Simulation summary

Q: What does DFT-PBEsol give for rhombohedral yttrium scandium indium nitride (Y2Sc3In2N7) (R3m, #160) (remark: without LO-TO splitting)?
A: The top optical phonon is 601 cm⁻¹.

Task: estimate the PET-OMat-S (machine-learned potential) result for CoPt8 (I4/mmm) (at 15 GPa) (remark: without LO-TO splitting).
Answer: top optical phonon 199 cm⁻¹

Task: estimate the DFT-PBEsol result for cubic Ca-Au-Ag-In compound CaAuAgIn (F-43m, #216) (remark: without LO-TO splitting).
Answer: top optical phonon 205 cm⁻¹

Q: What does DFT-r2SCAN give for orthorhombic ordered Ga0.75Al0.25P0.5As0.5 (Pmm2, #25) (remark: without LO-TO splitting)?
A: The top optical phonon is 428 cm⁻¹.

Task: estimate the PET-OMat-S (machine-learned potential) result for tetragonal Hf-Rh-Ga compound HfRh6Ga (P4/mmm, #123) (remark: without LO-TO splitting).
Answer: top optical phonon 210 cm⁻¹

Q: What does DFT-r2SCAN give for tetragonal P4 Si1 Tl2 Zn1 (I-42m, #121) (remark: without LO-TO splitting)?
A: The top optical phonon is 440 cm⁻¹.

Q: What does DFT-PBEsol give for monoclinic copper nickel oxide (CuNiO2) (C2/m, #12) ((001) biaxial strain, ε = +1%) (remark: without LO-TO splitting)?
A: The top optical phonon is 435 cm⁻¹.

Q: What does PET-OMAD-S (machine-learned potential) give for TiTaMo2 (Fm-3m) (remark: without LO-TO splitting)?
A: The top optical phonon is 266 cm⁻¹.

Task: estimate the DFT-HSE06 result for tetragonal platinum indium silicide (Pt6InSi) (P4/mmm, #123) (remark: without LO-TO splitting).
Answer: top optical phonon 209 cm⁻¹

Task: estimate the PET-OMAD-S (machine-learned potential) result for NiCu2 (I4/mmm) (remark: without LO-TO splitting).
Answer: top optical phonon 254 cm⁻¹

Q: What does MACE-MPA-0 (machine-learned potential) give for orthorhombic Mg-Cd-In-Bi compound MgCdInBi (Pmmm, #47) (-0.8% [001] uniaxial strain) (remark: doubtful: it relaxed to a cell whose proportions differ from the given one's by over 8%; without LO-TO splitting)?
A: The top optical phonon is 152 cm⁻¹.

Q: What does PET-OMat-S+D3(BJ) (machine-learned potential) give for rhombohedral indium gallium aluminum antimonide (In3Ga2Al2Sb7) (R3m, #160) (remark: without LO-TO splitting)?
A: The top optical phonon is 317 cm⁻¹.

Task: estimate the DFT-PBEsol result for cubic ordered Al0.25In0.75N (P-43m, #215) (constrained to the ScIn3N4 lattice) (remark: without LO-TO splitting).
Answer: top optical phonon 568 cm⁻¹

Q: What does HSE12s give for tetragonal Ni-Au-Ga compound Ni2AuGa (P4/mmm, #123) ((001) biaxial strain, ε = -1.2%) (remark: without LO-TO splitting)?
A: The top optical phonon is 242 cm⁻¹.

Q: What does SevenNet-0 (machine-learned potential) give for CsRb3K2As2 (P3m1) (-2% uniaxial strain along [0001]) (remark: without LO-TO splitting)?
A: The top optical phonon is 100 cm⁻¹.

Task: estimate the PET-OMat-S (machine-learned potential) result for orthorhombic ordered Sn0.125Ge0.625Si0.25 (Cmm2, #35) ((001) biaxial strain, ε = +1.5%) (remark: without LO-TO splitting).
Answer: top optical phonon 354 cm⁻¹

Q: What does SevenNet-0 (machine-learned potential) give for TiW2C2 (Immm) (on the lattice of TiNb2C2) (remark: without LO-TO splitting)?
A: The top optical phonon is 590 cm⁻¹.

Q: What does PET-OMat-S (machine-learned potential) give for CoAu2CuSn2 (Immm) (+0.75% uniaxial strain along [100]) (remark: not the ground state; without LO-TO splitting)?
A: The top optical phonon is 183 cm⁻¹.

Task: estimate the PET-OMAD-S (machine-learned potential) result for tetragonal ordered LiMg0.5Zn0.5As (P-4m2, #115) (remark: without LO-TO splitting).
Answer: top optical phonon 351 cm⁻¹

Task: estimate the BLYP result for tetragonal silver titanium telluride (Ag4TiTe4) (I-42m, #121) (remark: without LO-TO splitting).
Answer: top optical phonon 224 cm⁻¹

Task: estimate the DFT-PBEsol result for cubic ordered Mg0.75Hg0.25Te (P-43m, #215) (remark: without LO-TO splitting).
Answer: top optical phonon 264 cm⁻¹

Q: What does HSE12+SOC give for hexagonal barium cadmium selenide (BaCdSe2) (P6_3/mmc, #194) (remark: without LO-TO splitting)?
A: The top optical phonon is 183 cm⁻¹.

Q: What does DFT-r2SCAN give for trigonal C1 F2 Y2 (P-3m1, #164) (remark: without LO-TO splitting)?
A: The top optical phonon is 550 cm⁻¹.

Q: What does DFT-r2SCAN give for monoclinic zinc lead sulfide (ZnPb3S4) (C2/m, #12) (remark: doubtful: it relaxed to a cell whose proportions differ from the given one's by over 8%; without LO-TO splitting)?
A: The top optical phonon is 405 cm⁻¹.